Simulation summary

With PBEsol, we obtain for the (001) surface of TaNiB2 (Pnma) (NSP calculation) a surface energy σ of 2.84 J m-2.

With r2SCAN, we obtain for the (11-22) surface of Pb3Y2Si3O12 (P6_3/m) (remark: perhaps lowered by a distortion) a surface energy σ of 0.74 J m-2.